Compound	Case	Functional	Remark	Result
pseudomorphic Al0.25Ga0.75N on GaN(0001)	Ga atom (bonded to 1 H at 1.68 Å and 3 N at 1.91 to 1.93 Å; bonded to the added H; 0.9 Å into the GaN from the interface at the Ga face (0001) of GaN) at an N vacancy with added H (charge 0; 0.9 Å into the GaN from the interface at the Ga face (0001) of GaN) in a stack	r²SCAN ΔSCF on HSE06 geometries	atoms' shifts narrowly missed their lab check; one small model of the interface; the alloy is an ordered stand-in	EB(Ga 2p) − ⟨EB⟩(Ga 2p inside defect-free GaN) 0.38 eV
amorphous phase of In-Ga-Zn-O with 1:2:1 cation stoichiometry	nearest metal to an H on metal at an O vacancy holding two H (charge +2)	LAK ΔSCF on r²SCAN geometries	not checked against measurements; a learned potential made the glass; without the cell's charged background, about 0.2 eV higher per unit of positive charge; some sites include a lasting rearrangement of the glass	Ga 2p XPS binding-energy shift from the element's average in the defect-free film (mean over 4 Ga-occupied sites) 0.03 eV; Ga 2p XPS binding-energy shift from the element's average in the defect-free film (lowest of 4 sites occupied by Ga) -0.19 eV; Ga 2p chemical shift with respect to the average Ga 2p binding energy in the defect-free film, highest of 4 sites where that atom is gallium 0.17 eV
amorphous phase of In-Ga-Zn-O with 1:4:1 cation stoichiometry	Ga atom (neighbours O at 1.86, 1.87 and 1.88 Å; H at 1.58 Å; nearest metal Ga at 3.03 Å; 1.58 Å from the defect) at an O vacancy holding one H (charge -1; as H on metal; the missing O was bonded to 1 In and 2 Ga; nearest metals Ga at 1.8 Å, Ga at 2.0 Å, In at 2.5 Å, Zn at 3.3 Å and Ga at 3.4 Å)	HSE06 ΔSCF on r²SCAN geometries	not checked against measurements; a learned potential made the glass; it may ionize in a larger cell; metals trap two of the electrons, and in HSE06 such forms are almost never as stable as charge +1; without the cell's charged background, about 0.2 eV higher per unit of positive charge	Ga 2p binding energy relative to the average for gallium in the defect-free film 0.14 eV
amorphous phase of In-Ga-Zn-O with 2:3:1 cation stoichiometry	Ga atom (neighbours O at 1.83, 1.90, 1.90, 1.98 and 2.02 Å; nearest metal Ga at 2.77 Å; 2.55 Å from the defect) at interstitial H (charge +1; as a hydroxyl; nearest metals Ga at 2.5 Å, Ga at 2.6 Å, Ga at 2.6 Å, Zn at 2.7 Å and In at 2.8 Å)	r²SCAN ΔSCF	not checked against measurements; a learned potential made the glass; without the cell's charged background, about 0.2 eV higher per unit of positive charge	Ga 2p binding energy relative to the average for gallium in the defect-free film -0.20 eV
gallium zinc oxide (amorphous, 1 Ga per 2 Zn)	metal with a share of the trapped electrons at an O vacancy (charge 0)	HSE06 ΔSCF on r²SCAN geometries	not checked against measurements; a learned potential made the glass; some sites include a lasting rearrangement of the glass	Ga 2p XPS binding-energy shift from the element's average in the defect-free film (mean over 27 Ga-occupied sites) -0.39 eV; Ga 2p XPS binding-energy shift from the element's average in the defect-free film (lowest of 27 sites occupied by Ga) -1.18 eV; Ga 2p chemical shift with respect to the average Ga 2p binding energy in the defect-free film, highest of 27 sites where that atom is gallium 0.05 eV; Ga 2p binding energy shift scatter (1σ, 27 sites where the selected atom is Ga) 0.31 eV; mean Ga 2p core-level binding-energy shift over the 24 sites bonded to 3 O (relative to the Ga mean in the defect-free film) -0.43 eV; mean Ga 2p core-level binding-energy shift over the 3 sites bonded to 4 O (relative to the Ga mean in the defect-free film) -0.05 eV
amorphous In-Ga oxide (In:Ga = 1:5)	Ga atom (with a share of the trapped electrons; neighbours O at 1.86, 1.89 and 1.90 Å; nearest metal In at 2.62 Å; 4.11 Å from the defect) at interstitial H (charge -1; as a hydroxyl; nearest metals Ga at 2.3 Å, Ga at 2.7 Å, Ga at 2.7 Å, Ga at 2.7 Å and In at 2.8 Å)	r²SCAN ΔSCF	not checked against measurements; a learned potential made the glass; metals trap two of the electrons, and in HSE06 such forms are almost never as stable as charge +1; includes a lasting rearrangement of the glass; without the cell's charged background, about 0.2 eV higher per unit of positive charge	Ga 2p binding energy relative to the average for gallium in the defect-free film -0.48 eV
zinc-blende gallium arsenide	Ga–Cu defect pair (Ga_As–Cu_Ga), charge -2, atom: Ga with 3 Ga at 2.40 Å and 1 Cu at 2.66 Å, part of the defect	HSE06 ΔSCF on r²SCAN geometries	such values missed their lab check, which had only other elements; one k-point can split like atoms by about 0.3 eV	Ga 2p core-level binding energy shift from the defect-free crystal -1.36 eV
reduced-density amorphous InGaZnO4 (ρ = 5.24 g cm⁻³)	Ga atom (neighbours O at 1.83, 1.84 and 1.85 Å; H at 1.52 Å; nearest metal Ga at 2.97 Å; 1.52 Å from the defect) at an O vacancy with one H 3.1 Å away (charge -1; as H on metal; the missing O was bonded to 1 In, 2 Ga and 1 Zn; the metals nearest to the vacant site are Zn at 1.6 Å, In at 2.0 Å, Ga at 2.3 Å, In at 3.2 Å and Ga at 3.4 Å)	HSE06 ΔSCF on r²SCAN geometries	not checked against measurements; a learned potential made the glass; it may ionize in a larger cell; metals trap two of the electrons, and in HSE06 such forms are almost never as stable as charge +1; without the cell's charged background, about 0.2 eV higher per unit of positive charge	Ga 2p binding energy relative to the average for gallium in the defect-free film -0.49 eV
zincite (zinc oxide)	Ga–Ag defect pair (Ga_Zn–Ag_Zn), charge 0, atom: Ga with 4 O at 1.82 to 1.88 Å, part of the defect	HSE06 ΔSCF on r²SCAN geometries	such values missed their lab check, which had only other elements	Ga 2p BE shift referenced to the gallium-on-zinc defect with charge +1 -0.56 eV
indium gallium oxide (amorphous, 1 In per 2 Ga)	Ga atom (neighbours O at 1.84, 1.94, 1.95 and 2.01 Å; H at 1.64 Å; nearest metal Ga at 3.06 Å; 1.64 Å from the defect) at an O vacancy holding one H (charge +1; as H on metal; the missing O was bonded to 1 In and 2 Ga; nearest metals Ga at 1.9 Å, In at 2.2 Å, Ga at 2.3 Å, Ga at 3.1 Å and Ga at 3.7 Å)	HSE06 ΔSCF on r²SCAN geometries	not checked against measurements; a learned potential made the glass; without the cell's charged background, about 0.2 eV higher per unit of positive charge	Ga 2p binding energy relative to the average for gallium in the defect-free film 0.44 eV
gallium zinc oxide (amorphous, 2 Ga per 1 Zn)	Ga atom (with a share of the trapped electrons; neighbours O at 1.85 and 1.95 Å; nearest metal Zn at 2.43 Å; 3.57 Å from the defect) at interstitial H (charge -1; as a hydroxyl; nearest metals Ga at 2.4 Å, Zn at 2.4 Å, Zn at 2.5 Å, Ga at 3.0 Å and Ga at 3.4 Å)	HSE06 ΔSCF on r²SCAN geometries	not checked against measurements; a learned potential made the glass; metals trap two of the electrons; includes a lasting rearrangement of the glass; without the cell's charged background, about 0.2 eV higher per unit of positive charge	Ga 2p binding energy relative to the average for gallium in the defect-free film -0.54 eV
amorphous Al2O3/amorphous InGaZnO4 heterostructure	Ga atom (bonded to 4 O at 1.87 to 1.92 Å; 3.3 Å from the defect's centre; 0.5 Å into the amorphous InGaZnO4 from the interface) at a Ga vacancy with added 2 H (charge +1; 2.0 Å into the amorphous InGaZnO4 from the interface) in a stack	PBEsol ΔSCF on HSE06 geometries	atoms' shifts narrowly missed their lab check; one small model of the interface; includes a wider rearrangement of the stack	Ga 2p BE shift vs. the same atom without the defect -0.08 eV; Ga 2p chemical shift due to initial-state effects, relative to the same atom in the defect-free system -0.12 eV; final-state component of the Ga 2p CLS vs. the same atom in the defect-free cell 0.04 eV
amorphous phase of In-Ga-Zn-O with 2:1:2 cation stoichiometry	Ga atom (neighbours O at 1.80, 1.83, 1.86 and 1.89 Å; nearest metal Zn at 3.06 Å), pristine structure from quench run 7	HSE06 ΔSCF on r²SCAN geometries	not checked against measurements; a learned potential made the glass	Ga 2p binding energy relative to the average for gallium in the defect-free film 0.14 eV
beta-gallium oxide	Ir dopant on a Ga site (Ir_Ga), charge 0, on the Ga site with 6 O at 1.94 to 2.07 Å, atom: Ga with 6 O at 1.93 to 2.06 Å, 3.1 Å from the defect	r²SCAN ΔSCF	such values missed their lab check, which had only other elements	gallium 2p core-electron binding energy minus its value at the same site in the defect-free lattice -0.14 eV; Ga 2p core-level binding energy shift relative to the average over Ga sites in the perfect crystal -0.18 eV; initial-state component of the gallium 2p XPS chemical shift, referenced to the same crystallographic site in the defect-free host -0.08 eV; final-state contribution to the Ga 2p core-level shift relative to the same site in the perfect crystal -0.06 eV
amorphous phase of In-Ga-Zn-O with 1:1:2 cation stoichiometry	Ga atom (with a share of the trapped electrons; neighbours O at 1.85, 1.90 and 1.92 Å; nearest metal Zn at 2.57 Å; 1.43 Å from the defect) at an O vacancy (charge 0; the missing O was bonded to 1 Ga and 3 Zn; nearest metals Ga at 1.4 Å, Zn at 1.7 Å, Zn at 1.7 Å, Zn at 2.3 Å and Zn at 3.3 Å)	HSE06 ΔSCF on r²SCAN geometries	not checked against measurements; a learned potential made the glass	Ga 2p binding energy relative to the average for gallium in the defect-free film -0.40 eV
Al2O3 on cation-terminated In0.5Ga0.5As(001)	Ga atom (bonded to 2 O at 1.85 to 1.88 Å and 2 As at 2.43 to 2.44 Å; 1.9 Å from the defect's centre; 1.0 Å into the In0.5Ga0.5As from the interface) at an O vacancy (charge 0; at the interface) in a stack	HSE06 ΔSCF	atoms' shifts narrowly missed their lab check; one small model of the interface; the alloy is an ordered stand-in; includes a wider rearrangement of the stack; its carriers may lie in a trap of the stack's own; atoms move off their sites	Ga 2p BE shift vs. the same atom without the defect -0.22 eV